Computed values

Q: What does PBE0-D3(BJ)//ωB97X-D3(BJ) give for the gas-phase dissociation InH2(tBu) → InH(tBu) + H (remark: not checked against measurements)?
A: The energy required to break the bond at T = 0 K is 2.80 eV.

Task: estimate the ωB97M-V//ωB97X-D3(BJ) result for the gas-phase dissociation InCl(NEtMe) → In(NEtMe) + Cl (remark: not checked against measurements).
Answer: energy required to break the bond at T = 0 K 2.46 eV